| Compound | Symmetry | System | Theory | Remark | Result |
|---|---|---|---|---|---|
| CsMn$_{2}$P$_{2}$ (101) | I4/mmm | 11.1 Å film | GGA-PBE | - | surface energy 0.76 J/m2 |
| FeNiB | Fmmm | (110) surface, 7.1 Å film | GGA-PBEsol | - | work function 4.64 eV |
| TaMoO4 | P21/c | (001) surface, 9.9 Å film | GGA-PBEsol | doubtful: the cells may differ in a second way, such as a distortion that only some of them made, so their differences needn't come from the stated change | work function 5.43 eV |
| alpha-Mg | - | - | GGA-PBEsol | doubtful | density of states within about 0.4 eV of the Fermi level 0.372 states/eV per atom |